Calculated properties

r2SCAN gives monoclinic Lu$_2$Zr$_2$O$_7$ (lutetium zirconium oxide) in C2/m, #12 an E$_{form}$ of -3.68 eV per atom.
r2SCAN gives trigonal CuTaS$_2$ (copper tantalum sulfide) in P$\bar{3}$m1, #164 an E$_{form}$ of -0.77 eV per atom.
r2SCAN gives Fe2Pt3Al in Pmmm an E$_{form}$ of -0.58 eV per atom.
r2SCAN predicts that monoclinic Y$_7$Ga$_{16}$Sb (yttrium gallium antimonide) in Cm, #8 has an E$_{form}$ of -0.64 eV per atom.
r2SCAN gives GaTi15O32 in C2 an E$_{form}$ of -3.21 eV per atom.
r2SCAN predicts that orthorhombic SrHf$_2$C$_5$N$_{10}$ in Pmmm, #47 has an E$_{form}$ of -0.66 eV per atom.
r2SCAN+rVV10 gives rhombohedral NaSn$_2$Sb$_2$ (sodium tin antimonide) in R3m, #160 an E$_{form}$ of -0.16 eV per atom.
HSEsol gives rhombohedral SrNiO$_2$ (strontium nickel oxide) in R$\bar{3}$, #148 an E$_{form}$ of -2.00 eV per atom.